First-principles data

With vdW-DF2, we obtain for BuSH adsorbed on bare RuAl(110) (coverage 1.00 per nm², intact) (remark: at best metastable, as a reacted form is lower in r2SCAN+rVV10) a shortest interfacial S-Ru bond, adsorbate S to substrate Ru of 2.45 Å.

Calculations on HexSH adsorbed on bare RuO2(110) (coverage 0.85 per nm², intact) with r2SCAN+rVV10 (remark: the slab's magnetism is unchecked; the slab's magnetism is probably much exaggerated; at best metastable, as a reacted form is lower in r2SCAN+rVV10) yield a shortest interfacial S-Ru bond, adsorbate S to substrate Ru of 2.44 Å, a shortest interfacial H-Ru bond, adsorbate H to substrate Ru of 2.01 Å, a d_min(H···O) for S-H···O hydrogen bonds donated by the adsorbate of 2.23 Å, a maximum change in C–H bond length upon adsorption of 0.020 Å, a maximum change in S–C bond length upon adsorption of 0.011 Å and a largest change in C-C bond length on adsorption of 0.010 Å.

Calculations on H2S adsorbed on bare Ru(10-10) (coverage 1.09 per nm², intact) with r2SCAN+rVV10 (remark: at best metastable, as a reacted form is lower in r2SCAN+rVV10) yield a shortest interfacial S-Ru bond, adsorbate S to substrate Ru of 2.32 Å and a maximum change in S–H bond length upon adsorption of 0.019 Å.